{"compound": "triclinic CdHg₅S₂Se₄", "space_group": "#1", "system": "+1% biaxial strain in (001), no Poisson relaxation", "method": "PBEsol", "strain energy Es [meV per atom]": 2.020, "average in-plane normal stress (+ tensile, − compressive) [GPa]": 1.151}